TaNiSi (space group F-43m) (at 10 GPa) was studied in HSE12s, where its calculated band gap equals 0.00 eV.
Within HSE, MgCdSi2P4 (space group I-4) (ε_biax = +2.4% in the (001) plane, all other strains zero) is found to have a calculated band gap of 2.08 eV.
ScLa2Ga3 (space group P4/mmm) was studied in vdW-DF3-opt1, where its calculated band gap equals 0.00 eV.
Measurements on unstrained CdSe (α, P63mc) find a band gap of 1.74 eV (298 K). wurtzite CdSe (space group P63mc) (+1.5% uniaxial strain along [11-20], other dimensions held) was studied in HSE, where its calculated band gap equals 1.52 eV.
Within r2SCAN0, K4Cu4Se3S (space group Imm2) is found to have a calculated band gap of 2.18 eV.
Within GGA-PBEsol, ordered MgS0.2Te0.8 (space group Imm2) is found to have a calculated band gap of 1.93 eV.
Within B1WC, Ba2PdSe (space group R-3m) is found to have a calculated band gap of 1.44 eV.
Sr2H4SeS3 (space group Cm) (under uniaxial strain of -3% in the [001] direction, other dimensions fixed) was studied in PBE0, where its calculated band gap equals 4.94 eV.
Within B1WC, K2Mg2Si2O7 (space group P-31m) is found to have a calculated band gap of 6.84 eV.
K2SrSnS4 (space group I-42m) (-3% equibiaxial strain in (001)) was studied in DD-PBE0, where its calculated band gap equals 4.00 eV.
ordered Mg0.2Zn0.8S (space group I-4) (lattice fixed to that of MgZn4Se5) was studied in HSE, where its calculated band gap equals 2.88 eV.
Within DFT-LDA, In3GaP2Sb2 (space group Cm) (P = 1 GPa) is found to have a calculated band gap of 0.00 eV.
Sr2LaRuO6 (space group R-3) was studied in PBE0 (remark: not the ground state), where its calculated band gap equals 3.12 eV.
When unstrained NbIr (phase not stated) is measured, the band gap is 0 eV (a metal, no gap). Within vdW-DF-cx, CuAu-type NbIr (-1.6% equibiaxial strain in (110)) is found to have a calculated band gap of 0.00 eV.
ScIn2AlN4 (space group C2/m) was studied in PBE0-1/3, where its calculated band gap equals 4.00 eV.
Within r²SCAN, Sr2Zn3HgAl4 (space group Amm2) is found to have a calculated band gap of 0.00 eV.